Calculated properties

Formula; Space group; Method; Calculated electronic band gap [eV]
Na2Pb(SeO4)2; R-3m, rhombohedral; r2SCAN; 4.0
Sr2CaZn4Ga3; P-4m2, tetragonal; r2SCAN; 0.0
Ag2ZnF5; Cmcm, orthorhombic; HSE06; 0.0
Th2(BO4)(PO4); P2_1/c, monoclinic; HSE06; 6.7